Ag6BiF12 (P-1), (001) surface, ending in F over Ag and F; r2SCAN; vertical relaxation of surface fluorine (negative towards the centre of the slab) -0.89 Å
(110) CaLaZn3 surface (Cmcm), top layer La, then Ca; r2SCAN; vertical relaxation of surface lanthanum (negative towards the centre of the slab) -0.27 Å
(100) BaSrMgSbP surface (Cmc2_1), top layer BaSrMgSbP, then BaSrMgSbP; r2SCAN+rVV10; vertical relaxation of surface barium (negative towards the centre of the slab) 0.01 Å; vertical relaxation of surface strontium (negative towards the centre of the slab) -0.07 Å; vertical relaxation of surface magnesium (negative towards the centre of the slab) -0.15 Å; vertical relaxation of surface antimony (negative towards the centre of the slab) 0.03 Å; vertical relaxation of surface phosphorus (negative towards the centre of the slab) -0.08 Å
SrY2O4 (Pnma), (100) surface, ending in half a plane of Sr over O; r2SCAN; vertical relaxation of surface strontium (negative towards the centre of the slab) -0.18 Å
GdAl (Pbcm), (010) surface, ending in Gd over Al; r2SCAN; vertical relaxation of surface gadolinium (negative towards the centre of the slab) -0.26 Å
(105) Ba2Ag2CoO2Se2 surface (I4/mmm), top layer half a plane of O, then Ag; r2SCAN; vertical relaxation of surface oxygen (negative towards the centre of the slab) -0.51 Å
(10-1) Ca2ScTaO6 surface (P2_1/m), top layer CaO2, then Ca; r2SCAN; vertical relaxation of surface calcium (negative towards the centre of the slab) -0.19 Å; vertical relaxation of surface oxygen (negative towards the centre of the slab) -0.03 Å
(10-11) Ba3OS2 surface (P-3m1), top layer half a plane of O, then Ba; r2SCAN+rVV10; vertical relaxation of surface oxygen (negative towards the centre of the slab) -0.96 Å